Relaxed structures from a DFT study of a free-standing 1.11 nm thick (10-10) film of Ni2Al3 (P-3m1); 10 atomic layers, both faces Al-terminated

They can include metastable forms, forms that only their symmetry keeps from distorting, and reference structures, such as a clean host or a free molecule. Many lattices were held, and may come from another functional.

A film (10 Al and 6 Ni atoms), relaxed in PBEsol:
16
Lattice="4.0005 0 0 0 4.8657 0 0 0 25.4" pbc="T T F"
Al 2 0.256 7.568
Ni 0 0.651 8.636
Al 0 3.084 8.665
Ni 2 4.113 9.789
Al 2 1.693 9.873
Al 0 4.837 10.946
Ni 2 0.705 12.143
Al 2 3.154 12.131
Al 0 1.711 13.269
Ni 0 4.16 13.257
Al 2 0.028 14.454
Al 0 3.172 15.527
Ni 0 0.753 15.611
Al 2 1.782 16.735
Ni 2 4.214 16.764
Al 0 4.609 17.832

A film (10 Al and 6 Ni atoms), relaxed in r2SCAN:
16
Lattice="4.0005 0 0 0 4.8657 0 0 0 25.4" pbc="T T F"
Al 2 0.258 7.576
Ni 0 0.654 8.626
Al 0 3.089 8.668
Ni 2 4.112 9.791
Al 2 1.692 9.867
Al 0 4.838 10.945
Ni 2 0.709 12.139
Al 2 3.157 12.13
Al 0 1.708 13.27
Ni 0 4.157 13.261
Al 2 0.028 14.455
Al 0 3.174 15.533
Ni 0 0.754 15.609
Al 2 1.777 16.732
Ni 2 4.211 16.774
Al 0 4.607 17.824
